Within r2SCAN+rVV10, monoclinic TlTcH₂Cl₈ (C2/m, No. 12) is found to have a ∂E_g/∂p of -52.0 meV/GPa, a calculated ∂E_g/∂(ln V) of 0.59 eV, a calculated volume deformation potential of the minimum direct band gap of 0.25 eV, a d ln M/d ln V of 0.17 and an incompressibility K of 11.4 GPa.
Within DFT (r2SCAN), Ca3Gd4O9 (R3) is found to have a ∂E_g/∂p of 18.1 meV/GPa, a calculated ∂E_g/∂(ln V) of -2.13 eV, a calculated volume deformation potential of the minimum direct band gap of -2.13 eV, a d ln M/d ln V of 0.02 and an incompressibility K of 118 GPa.
Within r2SCAN+rVV10, monoclinic magnesium metagermanate (MgGeO₃) (P2₁/m, No. 11) is found to have a ∂E_g/∂p of 1.8 meV/GPa, a calculated ∂E_g/∂(ln V) of -0.10 eV, a calculated volume deformation potential of the minimum direct band gap of 0.69 eV and an incompressibility K of 54.0 GPa. In the lab, MgGeO3 (ilmenite, R-3) shows a bulk modulus of 195 GPa (diamond-anvil powder XRD).
Within r2SCAN+U, tetragonal CrZrNbO₆ (P4₂nm, No. 102) is found to have a ∂E_g/∂p of -9.8 meV/GPa, a calculated ∂E_g/∂(ln V) of 2.13 eV, a calculated volume deformation potential of the minimum direct band gap of 1.63 eV, a d ln M/d ln V of 0.23 and an incompressibility K of 216 GPa.